We ran LAK on r²SCAN geometries on an In atom (with a share of the trapped electrons; neighbours O at 2.04, 2.14, 2.32 and 2.46 Å; nearest metal In at 2.84 Å; 3.39 Å from the defect) at interstitial H (charge -1; as a hydroxyl; nearest metals Ga at 2.3 Å, Ga at 2.3 Å, Zn at 2.4 Å, Zn at 2.5 Å and In at 3.2 Å) in amorphous InGaZnO<sub>4</sub> cooled from the melt at 270 K/ps (remark: such values missed their lab check, which had only other elements; a learned potential made the glass; metals trap two of the electrons, and in HSE06 such forms are almost never as stable as charge +1; includes a lasting rearrangement of the glass) and found that its ¹¹⁵In quadrupolar coupling constant C_Q is -344 MHz and its EFG asymmetry parameter η is 0.78.